- OH-terminated amorphous HfO2 (6.7 OH nm⁻²), I atom (bonded to Ti; accepting 2 H bonds from O; one of 3 alike) of intact adsorbed TiI4, 0.84 nm⁻² coverage: r2SCAN+rVV10 (remark: one small patch, and a learned potential made the glass) I–Ti bond length 2.75 Å, minimum H-to-acceptor distance in H-bonds accepted from oxygen donors 2.65 Å, height h above the top non-H atom of the adsorbate-free slab 0.9 Å